Compound, Symmetry, Method, Absorption of a small sphere in water (400 to 700 nm) [μm²/μm³], Absorption of a small sphere in water (700 to 1350 nm) [μm²/μm³]
GdYbCd2, Fm-3m, r²SCAN, 22, 7.7
tetragonal CoNi3, "I4/mmm, tetragonal", r²SCAN, 12, 3.8
orthorhombic ZrMnGa, "Imma, orthorhombic", r²SCAN, 16, 6.0
monoclinic Sc8Se3S4, "C2/m, monoclinic", r²SCAN, 41, 6.9
Sr3Pd4Si2, C2/m, r²SCAN, 27, 6.5
tetragonal BaLaRu2Ge2, "P4mm, tetragonal", r²SCAN, 14, 5.8
monoclinic La4AsSeS2, "P2/m, monoclinic", r2SCAN+rVV10, 16, 29
rhombohedral Ca2La2Pt3, "R-3m, rhombohedral", r²SCAN, 21, 9.1
tetragonal Y4RuRh2, "I4/mmm, tetragonal", r²SCAN, 19, 6.3
monoclinic ordered LaHf0.5Zr0.5P2, "P2/m, monoclinic", r²SCAN, 12, 13
tetragonal Fe2PtCu, "P4/mmm, tetragonal", r²SCAN, 16, 3.8
Co2NiPdAl4, R-3m, r²SCAN, 17, 11
B2 YbRu, -, r²SCAN, 25, 4.8
Sc4Pd2Pt3, C2/m, r²SCAN, 18, 6.7
orthorhombic La4Rh3Ge, "Pmm2, orthorhombic", r²SCAN, 13, 5.1
Y6SnAs2Te3, C2/m, r2SCAN+rVV10, 13, 10
hexagonal EuAg5, "P6/mmm, hexagonal", r²SCAN, 50, 3.5
Mo2As3P, Cm, r²SCAN, 6.3, 3.5
monoclinic Sr3PtCu, "P21/m, monoclinic", r²SCAN, 30, 11
tetragonal ordered CaPd2Ga0.5Al1.5, "P-4m2, tetragonal", r²SCAN, 35, 3.1
tetragonal Ir2TaAl, "P4/mmm, tetragonal", r²SCAN, 9.9, 9.5
Zr2Ga2Al, P4/mbm, r²SCAN, 11, 4.3
cubic Zr2Rh6B, "Fm-3m, cubic", r²SCAN, 7.6, 5.4
LaTiGe3, P63/mmc, r²SCAN, 10, 4.5
orthorhombic La2NiAs, "Cmcm, orthorhombic", r2SCAN+rVV10, 17, 8.6
LaAu3Ga3, Pmmn, r²SCAN, 15, 4.4
tetragonal Mg5Au3, "I4/mcm, tetragonal", r²SCAN, 12, 1.7
CaAg8, I4/mmm, r²SCAN, 41, 1.8
orthorhombic Ca3AgAu2, "Cmmm, orthorhombic", r²SCAN, 41, 7.8
Fe5Co3, Cmmm, r²SCAN, 13, 5.6
Cu6GaGe, P-6m2, r²SCAN, 22, 3.3
rhombohedral Zr3Rh4Zn, "R-3m, rhombohedral", r²SCAN, 11, 8.1